{"compound": "breaking of the Si-N bond of the SiN_x model cluster Si(NHSiH3)2(OH)-NHSiH3 by the HF/H3O⁺ pair in water", "system": "associative reaction path, 1 M etchant as a preformed complex, 3 added explicit waters", "method": "r2SCAN-D4/SMD//B3LYP-D4", "remark": "this method missed its lab check; the change with temperature is unreliable; ωB97M-V's Si-N barriers are far below those from measured etch rates", "log10 of the Eyring rate per bond in s⁻¹ (80 °C, 1 mol/L of preassociated etchant)": 6.7}
{"compound": "gaseous AlMe2(SiCl3)", "system": "name: dimethyl(trichlorosilyl)aluminium", "method": "binary-encounter-Bethe (BEB) theory on Hartree-Fock orbitals with an ωB97M-V threshold", "remark": "not checked against measurements", "electron-impact ionization rate coefficient (Maxwellian electrons, kT = 2 eV) [m³/s]": 4.1e-16, "electron-impact ionization rate coefficient (Maxwellian electrons, kT = 3 eV) [m³/s]": 3.7e-15, "electron-impact ionization rate coefficient (Maxwellian electrons, kT = 5 eV) [m³/s]": 2.6e-14, "electron-impact ionization rate coefficient (Maxwellian electrons, kT = 10 eV) [m³/s]": 1.4e-13}
{"compound": "amorphous MoO3, OH coverage 4.1 nm⁻² (native MoOx model)", "system": "reaction [C2H3O2]* + HfCl4 → Cl* + [C2H3O2]HfCl3* at a full inhibitor layer of acetic acid (bound by AcOH + OH* → C2H3O2* + H2O; 4.1 per nm²), supercell area 1.46 nm², p_gas = 10 Pa", "method": "transition-state theory on ωB97M-V//r2SCAN+rVV10", "remark": "not checked against measurements; a lower path may exist; a structure isn't fully relaxed; a surface atom is drawn up, over an unknown barrier; from a constrained structure, not a true saddle; in the adsorbed product the ligand only bridges to the surface; one patch of a glass that a learned potential made; other bonds change too; the reference layer relaxed to a lower form; with estimated vibrations", "log10 of the reverse rate constant in s⁻¹ (250 °C)": 7.7}
{"compound": "an O vacancy near the interface of amorphous Al2O3 on β-Ga2O3(-201)", "system": "6.0 Å into the β-Ga2O3 from interface 1, total charge +1, reaction: H in the O vacancy → the vacancy + H on a nearby anion", "method": "r2SCAN + transition-state theory with a kT/h prefactor", "remark": "one path at one site in one model; not checked against measurements", "log10 of the zero-point-corrected forward rate per second (at 125 °C)": -9.2, "log10 of the zero-point-corrected forward rate per second (at 400 °C)": 0.0, "log10 of the zero-point-corrected reverse rate per second (at 125 °C)": 6.7, "log10 of the zero-point-corrected reverse rate per second (at 400 °C)": 9.5}
{"compound": "hydrogenated amorphous silicon nitride (SiN:H) with 20% H (modelled as Si44N62H26)", "system": "one Ne atom", "method": "r2SCAN on r2SCAN+rVV10 geometries", "remark": "not checked against measurements; the glass is a bond-switching model", "solution energy at the lowest site (from the free gas, negative if bound, median over 5 cells) [eV]": 0.05}
{"compound": "amorphous InGaZnO4 of low density (5.24 g/cm³)", "system": "O atom (bonded to 1 In, 2 Ga and 1 Zn; 3.54 Å from the defect) at interstitial H (charge -1; as H on metal; nearest metals Ga at 1.6 Å, In at 2.7 Å, Ga at 2.7 Å, Ga at 2.9 Å and Zn at 2.9 Å)", "method": "r2SCAN meta-GGA", "remark": "not checked against measurements; a learned potential made the glass; usually not the lowest form at this charge; without the cell's charged background, about 0.2 eV higher per unit of positive charge; with the core hole its sign may differ", "initial-state O 1s binding-energy shift (relative to its element's mean in the defect-free film) [eV]": 0.29, "initial-state O 1s binding-energy shift (relative to the same atom without the defect) [eV]": -0.26}
{"compound": "an isolated pair of neutral H and Si atoms", "system": "lowest electronic state found, the interaction energy over the bare nuclei's repulsion", "method": "scalar-relativistic r2SCAN", "remark": "not checked against measurements", "screening function (1.2 Å apart)": -0.0107}
{"compound": "AlMe3 adsorbed on Si(100)-(2×1), with one NH2 and one H on each dimer, and every NH2 on the same side of the row", "system": "undissociated, 0.85 molecules/nm²", "method": "RPBE-D3//r2SCAN+rVV10", "remark": "not checked against measurements", "adsorption energy (against half a free Al2Me6 molecule) [eV]": -0.78}
{"compound": "reaction Ru(tmm)(CO)3* → Ru(tmm)(CO)2* + CO* on Ru(0001) precovered with 5.0 O per nm²", "system": "1.59 nm² cell, tmm: trimethylenemethane", "method": "harmonic transition-state theory on rev-vdW-DF2", "remark": "this method missed its lab check on clean surfaces' barriers; may be too fast, as any rise to the separated fragments isn't counted", "log10 of the forward rate constant in s⁻¹ (200 °C)": 11.7, "log10 of the forward rate constant in s⁻¹ (300 °C)": 11.9, "log10 of the forward rate constant in s⁻¹ (400 °C)": 12.1, "log10 of the reaction probability per collision from the gas (300 °C, if the layer doesn't block it)": 0.0}
{"compound": "amorphous mixed oxide of indium, gallium and zinc in the atomic proportions 3:1:2", "system": "In atom (bonded to 6 O; 2.71 Å from the defect) at interstitial H (charge -1; as a hydroxyl; nearest metals Zn at 2.2 Å, In at 2.5 Å, In at 2.7 Å, Ga at 3.3 Å and Ga at 3.3 Å)", "method": "HSE06 on r2SCAN geometries", "remark": "such values missed their lab check, which had only other elements; a learned potential made the glass; the structure isn't a minimum in HSE06; it may ionize in a larger cell; metals trap two of the electrons, and in HSE06 such forms are almost never as stable as charge +1; includes a lasting rearrangement of the glass", "quadrupole coupling C_Q of ¹¹⁵In [MHz]": -221}
{"compound": "otherwise hydrogen-terminated Ge(110) surface", "system": "reaction SiH2I2(g) → SiH2I* + I* (dissociative adsorption) at two bonded surface atoms (bare Ge and bare Ge), periodic surface cell, 1.36 nm²", "method": "transition-state theory on RPBE//r2SCAN+rVV10", "remark": "r2SCAN+rVV10 missed its lab check on barriers", "log10 of the rate of crossing the barrier in s⁻¹ (from the gas at 1 Torr, per free site, 300 °C)": -4.6, "log10 of the rate of crossing the barrier in s⁻¹ (from the gas at 1 Torr, per free site, 400 °C)": -3.9, "log10 of the rate of crossing the barrier in s⁻¹ (from the gas at 1 Torr, per free site, 500 °C)": -3.3}
{"compound": "Ga/Gd co-substituted wurtzite AlN with cation-site fractions of 12.5% Ga and 12.5% Gd", "system": "fully relaxed Al36Ga6Gd6N48 supercell, one special quasi-random structure", "method": "HSE06 hybrid DFT", "remark": "this method missed its lab check; 4f levels left out", "calculated band gap (counting any defect levels) [eV]": 4.29}
{"compound": "gas-phase reaction GeH3(OMe) → GeH2(OMe) + H", "method": "PBE0-D3(BJ)", "bond dissociation enthalpy at 298 K [kJ/mol]": 332.5, "reaction entropy at 298 K and 1 bar [J/(mol K)]": 123}
{"compound": "nitrogen–xenon neutral-atom pair in isolation", "system": "lowest-lying state found, measured from the free-atom dissociation limit", "method": "scalar-relativistic MP2", "remark": "not checked against measurements", "interaction energy (3 Å apart) [eV]": 0.103, "interaction energy (3.25 Å apart) [eV]": 0.026}
{"compound": "bilayer of H-MoSTe (S-Mo-Te from the bottom) on MoSe2 with its upper layer shifted 5/12 of the cell's long diagonal from AbA AcA stacking", "system": "sites lettered from the bottom, anions in capitals, strained to a common lattice, AbA BaB is at 1/3", "method": "r2SCAN+rVV10", "remark": "not checked against measurements", "energy relative to AbA BaB stacking [meV per unit cell]": 8.97, "interlayer spacing between the facing atomic planes [Å]": 3.211, "electrostatic potential step (vacuum above minus below) [mV]": 1447.8}
{"compound": "SiH3CH3* → CH3* + SiH3* over Ni-terminated δ-Ni2Si (100) (b < a < c)", "method": "optB88-vdW//rev-vdW-DF2", "remark": "not checked against measurements", "reaction energy (each species adsorbed separately) [eV]": 0.10}
{"compound": "amorphous In-Ga-Zn oxide (In:Ga:Zn = 1:3:2)", "system": "O atom (bonded to 1 In, 1 Ga and 1 Zn; 2.92 Å from the defect) at interstitial H (charge -1; as H on metal; nearest metals Zn at 1.7 Å, Zn at 1.7 Å, Zn at 2.4 Å, Zn at 3.1 Å and In at 3.1 Å)", "method": "HSE06 on r2SCAN geometries", "remark": "such values missed their lab check; a learned potential made the glass; usually not the lowest form at this charge", "quadrupole coupling C_Q of ¹⁷O [MHz]": 4.33}
{"compound": "SiBrCl* → SiCl* + Br* on Si-terminated TiSi(210) (b < c < a)", "method": "rev-vdW-DF2", "Si-Br distance in the transition state (breaking bond) [Å]": 3.12, "magnitude of the transition state's imaginary frequency (rigid slab) [cm-1]": 75, "net Bader charge on the adsorbate in the transition state [e]": -0.81, "zero-point correction to the forward barrier [eV]": -0.01}
{"compound": "reaction (MeCp)* → cyclo[C(CH2)CHCHCHCH]* + H* on Ir(211)", "method": "harmonic transition-state theory on rev-vdW-DF2", "remark": "this method missed its lab check on barriers", "log10 of the forward rate constant in s⁻¹ (200 °C)": 7.9, "log10 of the forward rate constant in s⁻¹ (300 °C)": 8.9, "log10 of the forward rate constant in s⁻¹ (400 °C)": 9.7, "log10 of the backward rate constant in s⁻¹ (300 °C, per site at unit coverages)": 3.8}
{"compound": "transition state 3 of the SiH(GeH3)2-GeH3 + OH⁻ reaction in water (Si–Ge scission pathway, cluster model of SiGe)", "system": "3 further explicit waters, etchant at 1 mol/L, associative path; at this point: H transfer", "method": "B3LYP-D4/C-PCM", "Si-Ge distance (bond to the leaving group) [Å]": 4.097, "magnitude of the imaginary frequency [cm-1]": 1350}
{"compound": "α-quartz SiO2", "space_group": "P3221", "system": "Sn on Si's site, charge 0, atom: O with 1 Si at 1.61 Å and 1 Sn at 1.91 Å, 1.9 Å from the defect", "method": "HSE06 ΔSCF on r2SCAN geometries", "remark": "such values missed their lab check", "core-level O 1s binding-energy shift (relative to the perfect crystal) [eV]": -0.52}
{"compound": "bare C54-TiSi2(001)", "system": "reaction [C4H7O]* + Ru(tmm)(CO)3 → [C4H7O]Ru(tmm)(CO)2* + CO (Ru(tmm)(CO)3 = tricarbonyl(trimethylenemethane)ruthenium) at a full inhibitor layer of butanal (bound by butanal → C4H7O* + H*; 3.8 per nm²), less one molecule per cell,, 1.57 nm² cell", "method": "r2SCAN+rVV10", "remark": "not checked against measurements; a spectator ligand has slipped on or left its metal; the slab has a lower form", "transition-state energy (relative to the separated reactants) [eV]": 0.86, "activation barrier (from the adsorbed state) [eV]": 1.54, "reaction energy (from the separated reactants to the adsorbed products) [eV]": 0.81}
{"compound": "bare Ru(0001) versus methylated amorphous SiO2 (a model of SiOCH), with 2.8 Si-CH3 and 1.4 OH per nm²", "system": "initial uptake of bis(cyclopentadienyl)ruthenium after the inhibitor 3-hexyne (100 Pa; a layer with a one-molecule gap in each cell wherever it stays), precursor at 10 Pa", "method": "transition-state theory on r2SCAN+rVV10 (no better than guessing on published processes)", "remark": "this method missed its lab check on sticking probabilities; first steps on ideal surfaces, not a film's selectivity; one patch of a glass that a learned potential made; the slab may have a lower form; this approach missed its lab check on selectivity; uptake on Ru(0001) is rough; uptake on SiOCH may be too low", "log10 of the uptake rate on Ru(0001) over that on SiOCH (150 °C)": 14.1, "log10 of the uptake rate on Ru(0001) over that on SiOCH (250 °C)": 10.5, "log10 of the uptake rate on Ru(0001) over that on SiOCH (350 °C)": 8.1}
{"compound": "polar Pca2₁ HfO2 with cation-site fractions of 6.25% Lu and 6.25% Ta", "system": "fully relaxed at zero stress, one Hf28Lu2Ta2O64 special quasirandom structure, uniform switching path that exchanges the polar and spacer layers", "method": "DFT (PBEsol)", "remark": "not checked against measurements; another path to the same state is lower", "switching barrier [meV per formula unit]": 81.5}